RPBE//r2SCAN+rVV10 gives the reaction Br* + H* → HBr(g) (recombinative desorption) at facing atoms of two dimer rows (Ge-Br and Ge-H) on otherwise H-covered Ge(001)-2×1 (2.56 nm² cell) (remark: not checked against measurements; its electronic state is in doubt) a reaction energy including product desorption of 2.06 eV, a ΔE_rxn (adsorbed products, before desorption) of 2.10 eV and an energy needed to release the adsorbed product into the gas phase of -0.04 eV.